Calculated properties

Calculations on the point defect O<sub>i</sub> in A-lanthanum oxide (charge +1, spin 1/2, about Ci symmetry, nucleus: La with 7 O at 2.36 to 2.73 Å, 4.73 Å from the atom with the most spin, mean of 2 alike) with HSE06 (remark: this charge is never the stable one) yield a Voronoi atomic spin population ρ of 0.000 electrons.